DFT results

At the TASK level, an O-vacancy defect near the HfO2(100) (orthorhombic)/Al2O3 (amorphous) interface (2.8 Å from interface 2 on the orthorhombic HfO2 side, site coordinated by 4 Hf) (remark: one site in one model; a nearby site is lower; a lower state of another sort isn't counted; the same calculation in HSE06 missed its lab check) shows a defect charge transition energy (+2/0) above the valence band edge of orthorhombic HfO2 of 3.35 eV. According to HISS, an O vacancy with added H near the interface of orthorhombic HfO2(100) on amorphous SiO2 (0.3 Å into the orthorhombic HfO2 from interface 1) (remark: one site in one model; the passivant doesn't stay bonded at the defect; its depth differs with its charge; the same calculation in HSE06 missed its lab check) has a defect charge transition energy (+3/+1) above the valence band edge of orthorhombic HfO2 of 4.04 eV.